Simulation summary

| Compound | Case | Functional | Remark | Result |
|---|---|---|---|---|
| amorphous gallium zinc oxide with an atomic Ga:Zn ratio of 2:1 | Zn atom (bonded to 5 O at 1.99 to 2.20 Å), defect-free, quenched sample 5 | HSE06 on r2SCAN geometries | such values missed their lab check; a learned potential made the glass | quadrupole coupling C_Q of ⁶⁷Zn -11.6 MHz |
| amorphous indium zinc oxide with an atomic In:Zn ratio of 2:1 | Zn atom (bonded to 4 O; 3.82 Å from the defect) at an O vacancy holding one H (charge +1; as H on metal; the missing O was bonded to 1 In and 2 Zn; nearest metals Zn at 1.9 Å, In at 1.9 Å, Zn at 2.4 Å, In at 3.4 Å and In at 3.5 Å) | HSE06 on r2SCAN geometries | such values missed their lab check; a learned potential made the glass | quadrupole coupling C_Q of ⁶⁷Zn -23.6 MHz |
| amorphous gallium zinc oxide with an atomic Ga:Zn ratio of 5:1 | Zn atom (bonded to 5 O; 3.79 Å from the defect) at an O vacancy holding one H (charge -1; as H on metal; the missing O was bonded to 3 Ga; nearest metals Ga at 1.6 Å, Ga at 1.7 Å, Ga at 2.1 Å, Ga at 3.2 Å and Ga at 3.6 Å) | r²SCAN | such values missed their lab check; a learned potential made the glass; metals trap two of the electrons | quadrupole coupling C_Q of ⁶⁷Zn -9.9 MHz; field-gradient asymmetry η 0.29 |
| In-Ga-Zn oxide (amorphous, 1:4:1 metal atomic ratio) | Zn atom (bonded to 4 O; to 5 O without the defect; 3.51 Å from the defect) at an O vacancy (charge +2; the missing O was bonded to 2 Ga and 1 Zn; nearest metals Zn at 2.0 Å, Ga at 2.4 Å, Ga at 3.0 Å, Zn at 3.5 Å and In at 3.6 Å) | r²SCAN | such values missed their lab check; a learned potential made the glass | quadrupole coupling C_Q of ⁶⁷Zn 32.7 MHz; field-gradient asymmetry η 0.61 |
| amorphous gallium zinc oxide with an atomic Ga:Zn ratio of 1:2 | Zn atom (bonded to 5 O; 3.58 Å from the defect) at interstitial H (charge -1; as H on metal; nearest metals Zn at 1.6 Å, Zn at 1.6 Å, Ga at 3.0 Å, Zn at 3.5 Å and Zn at 3.6 Å) | HSE06 on r2SCAN geometries | such values missed their lab check; a learned potential made the glass; usually not the lowest form at this charge; includes a lasting rearrangement of the glass | quadrupole coupling C_Q of ⁶⁷Zn -14.6 MHz |
| In-Ga-Zn oxide (amorphous, 10:1:1 metal atomic ratio) | Zn atom (bonded to 4 O; 2.88 Å from the defect) at interstitial H (charge -1; as H on metal; nearest metals In at 1.8 Å, In at 2.8 Å, Zn at 2.9 Å, Ga at 3.2 Å and In at 3.2 Å) | r²SCAN | such values missed their lab check; a learned potential made the glass; usually not the lowest form at this charge; includes a lasting rearrangement of the glass | quadrupole coupling C_Q of ⁶⁷Zn -26.8 MHz; field-gradient asymmetry η 0.67 |
| In-Ga-Zn oxide (amorphous, 3:2:1 metal atomic ratio) | Zn atom (bonded to 5 O; 3.48 Å from the defect) at an O vacancy (charge +2; the missing O was bonded to 1 In, 2 Ga and 1 Zn; nearest metals In at 2.3 Å, Ga at 2.3 Å, Ga at 2.4 Å, Zn at 2.9 Å and Ga at 3.0 Å) | HSE06 on r2SCAN geometries | such values missed their lab check; a learned potential made the glass; the sign means little, as η is near 1 | quadrupole coupling C_Q of ⁶⁷Zn -15.0 MHz |
| amorphous indium zinc oxide with an atomic In:Zn ratio of 1:3 | Zn atom (bonded to 4 O; 3.64 Å from the defect) at interstitial H (charge +1; as a hydroxyl; nearest metals Zn at 2.3 Å, Zn at 2.5 Å, In at 2.6 Å, In at 2.9 Å and Zn at 2.9 Å) | LAK on r2SCAN geometries | such values missed their lab check; a learned potential made the glass; includes a lasting rearrangement of the glass | quadrupole coupling C_Q of ⁶⁷Zn 17.1 MHz |
| In-Ga-Zn oxide (amorphous, 3:1:2 metal atomic ratio) | Zn atom (neighbours O at 1.95, 1.96 and 2.03 Å; H at 1.63 Å; nearest metal Ga at 2.90 Å; 1.63 Å from the defect) at an O vacancy holding one H (charge -1; as H on metal; the missing O was bonded to 1 In and 2 Zn; nearest metals Zn at 1.8 Å, Zn at 2.0 Å, In at 2.1 Å, In at 3.3 Å and Ga at 3.4 Å) | LAK on r2SCAN geometries | such values missed their lab check; a learned potential made the glass; it may ionize in a larger cell; metals trap two of the electrons, and in HSE06 such forms are almost never as stable as charge +1 | quadrupole coupling C_Q of ⁶⁷Zn 9.4 MHz; field-gradient asymmetry η 0.54 |
| amorphous indium zinc oxide with an atomic In:Zn ratio of 5:1 | Zn atom (bonded to 4 O; 3.56 Å from the defect) at interstitial H (charge -1; as H on metal; nearest metals In at 1.8 Å, In at 2.2 Å, In at 2.8 Å, In at 3.0 Å and In at 3.3 Å) | LAK on r2SCAN geometries | such values missed their lab check; a learned potential made the glass; the structure isn't a minimum in HSE06; usually not the lowest form at this charge | quadrupole coupling C_Q of ⁶⁷Zn -14.9 MHz |
| amorphous In-Zn oxide (In:Zn = 1:2) | Zn atom (bonded to 4 O; 3.93 Å from the defect) at interstitial H (charge +1; as a hydroxyl; nearest metals Zn at 2.4 Å, Zn at 2.4 Å, Zn at 2.5 Å, Zn at 2.6 Å and In at 2.6 Å) | r²SCAN | such values missed their lab check; a learned potential made the glass | quadrupole coupling C_Q of ⁶⁷Zn 6.8 MHz; field-gradient asymmetry η 0.78 |
| amorphous In-Ga-Zn oxide (In:Ga:Zn = 1:1:4) | Zn atom (bonded to 4 O; 3.05 Å from the defect) at an O vacancy with one H 3.8 Å away (charge -1; as H on metal; the missing O was bonded to 1 In, 1 Ga and 2 Zn; the metals nearest to the vacant site are Zn at 1.6 Å, In at 1.6 Å, Zn at 2.1 Å, Zn at 2.4 Å and Ga at 2.9 Å) | LAK on r2SCAN geometries | such values missed their lab check; a learned potential made the glass; it may ionize in a larger cell; metals trap two of the electrons, and in HSE06 such forms are almost never as stable as charge +1 | quadrupole coupling C_Q of ⁶⁷Zn 14.5 MHz |
| amorphous gallium zinc oxide with an atomic Ga:Zn ratio of 1:5 | Zn atom (with a share of the trapped electrons; neighbours O at 1.90 and 1.94 Å; nearest metal Ga at 2.42 Å; 1.59 Å from the defect) at an O vacancy (charge 0; the missing O was bonded to 1 Ga and 3 Zn; nearest metals Zn at 1.6 Å, Ga at 1.6 Å, Zn at 2.4 Å, Zn at 2.4 Å and Ga at 3.2 Å) | HSE06 on r2SCAN geometries | such values missed their lab check; a learned potential made the glass | quadrupole coupling C_Q of ⁶⁷Zn 48.7 MHz; field-gradient asymmetry η 0.09 |
| amorphous gallium zinc oxide with an atomic Ga:Zn ratio of 1:1 | Zn atom (with a share of the trapped electrons; neighbours O at 1.85 and 2.33 Å; nearest metal Ga at 2.40 Å; 2.17 Å from the defect) at an O vacancy holding one H (charge -1; as H on metal; the missing O was bonded to 2 Ga and 1 Zn; nearest metals Ga at 1.7 Å, Ga at 2.0 Å, Zn at 2.2 Å, Ga at 3.6 Å and Ga at 3.6 Å) | r²SCAN | such values missed their lab check; a learned potential made the glass; metals trap two of the electrons | quadrupole coupling C_Q of ⁶⁷Zn -54.0 MHz; field-gradient asymmetry η 0.42 |
| In-Ga-Zn oxide (amorphous, 1:3:6 metal atomic ratio) | Zn atom (bonded to 4 O; 3.50 Å from the defect) at an O vacancy (charge 0; the missing O was bonded to 1 Ga and 3 Zn; nearest metals Zn at 1.4 Å, Ga at 1.6 Å, Zn at 2.4 Å, Zn at 2.6 Å and Zn at 3.3 Å) | r²SCAN | such values missed their lab check; a learned potential made the glass; includes a lasting rearrangement of the glass | quadrupole coupling C_Q of ⁶⁷Zn 17.4 MHz; field-gradient asymmetry η 0.51 |
| amorphous In-Ga-Zn oxide (In:Ga:Zn = 2:1:3) | Zn atom (bonded to 4 O at 1.94 to 2.05 Å), defect-free, quenched sample 5 | HSE06 on r2SCAN geometries | such values missed their lab check; a learned potential made the glass | quadrupole coupling C_Q of ⁶⁷Zn -14.3 MHz |
| In-Ga-Zn oxide (amorphous, 2:1:2 metal atomic ratio) | Zn atom (neighbours O at 1.97, 1.98, 2.09 and 2.39 Å; H at 1.70 Å; nearest metal In at 3.07 Å; 1.7 Å from the defect) at interstitial H (charge -1; as H on metal; nearest metals Zn at 1.7 Å, Zn at 1.8 Å, In at 3.0 Å, Ga at 3.0 Å and In at 3.2 Å) | r²SCAN | such values missed their lab check; a learned potential made the glass; usually not the lowest form at this charge | quadrupole coupling C_Q of ⁶⁷Zn 25.5 MHz; field-gradient asymmetry η 0.66 |
| low-density a-InGaZnO4 model with ρ = 5.24 g·cm⁻³ | Zn atom (bonded to 4 O; 3.59 Å from the defect) at an O vacancy holding one H (charge -1; as H on metal; the missing O was bonded to 2 In and 1 Zn; nearest metals In at 1.5 Å, In at 1.8 Å, Zn at 2.1 Å, Ga at 3.3 Å and Zn at 3.5 Å) | HSE06 on r2SCAN geometries | such values missed their lab check; a learned potential made the glass; it may ionize in a larger cell; metals trap two of the electrons, and in HSE06 such forms are almost never as stable as charge +1 | quadrupole coupling C_Q of ⁶⁷Zn 24.4 MHz |
| amorphous In-Zn oxide (In:Zn = 1:5) | Zn atom (bonded to 4 O; 2.64 Å from the defect) at interstitial H (charge +1; as a hydroxyl; nearest metals In at 2.5 Å, Zn at 2.5 Å, Zn at 2.6 Å, Zn at 2.8 Å and Zn at 2.8 Å) | LAK on r2SCAN geometries | such values missed their lab check; a learned potential made the glass; includes a lasting rearrangement of the glass | quadrupole coupling C_Q of ⁶⁷Zn 23.6 MHz |
| amorphous In-Ga-Zn oxide (In:Ga:Zn = 3:1:1) | Zn atom (bonded to 4 O; 3.41 Å from the defect) at an O vacancy (charge +2; the missing O was bonded to 2 In and 1 Ga; nearest metals Ga at 2.1 Å, In at 2.2 Å, In at 2.3 Å, In at 3.1 Å and Zn at 3.4 Å) | r²SCAN | such values missed their lab check; a learned potential made the glass | quadrupole coupling C_Q of ⁶⁷Zn 34.9 MHz; field-gradient asymmetry η 0.04 |
| amorphous indium zinc oxide with an atomic In:Zn ratio of 1:1 | Zn atom (bonded to 4 O; 3.84 Å from the defect) at an O vacancy holding one H (charge +1; as H on metal; the missing O was bonded to 1 In and 2 Zn; nearest metals Zn at 1.7 Å, Zn at 1.9 Å, In at 2.2 Å, Zn at 3.3 Å and Zn at 3.5 Å) | r²SCAN | such values missed their lab check; a learned potential made the glass | quadrupole coupling C_Q of ⁶⁷Zn 23.9 MHz; field-gradient asymmetry η 0.31 |
| In-Ga-Zn oxide (amorphous, 5:1:3 metal atomic ratio) | Zn atom (bonded to 4 O; 3.96 Å from the defect) at interstitial H (charge -1; as H on metal; nearest metals In at 1.8 Å, In at 1.9 Å, Zn at 2.7 Å, Zn at 3.4 Å and In at 3.4 Å) | HSE06 on r2SCAN geometries | such values missed their lab check; a learned potential made the glass; usually not the lowest form at this charge; includes a lasting rearrangement of the glass | quadrupole coupling C_Q of ⁶⁷Zn 19.7 MHz |
| amorphous In-Ga-Zn oxide (In:Ga:Zn = 5:1:6) | Zn atom (bonded to 4 O; to 5 O without the defect; 3.68 Å from the defect) at an O vacancy (charge 0; the missing O was bonded to 4 Zn; nearest metals Zn at 1.6 Å, Zn at 1.6 Å, Zn at 1.7 Å, Zn at 2.1 Å and Ga at 3.5 Å) | LAK on r2SCAN geometries | such values missed their lab check; a learned potential made the glass | quadrupole coupling C_Q of ⁶⁷Zn -17.7 MHz |
| In-Ga-Zn oxide (amorphous, 1:3:2 metal atomic ratio) | Zn atom (bonded to 4 O; 3.89 Å from the defect) at an O vacancy with one H 2.1 Å away (charge -1; as H on metal; the missing O was bonded to 1 In, 1 Ga and 1 Zn; the metals nearest to the vacant site are Zn at 1.5 Å, Ga at 1.6 Å, In at 2.4 Å, Ga at 3.1 Å and Zn at 3.3 Å) | LAK on r2SCAN geometries | such values missed their lab check; a learned potential made the glass; the structure isn't a minimum in HSE06; metals trap two of the electrons, and in HSE06 such forms are almost never as stable as charge +1 | quadrupole coupling C_Q of ⁶⁷Zn 20.5 MHz |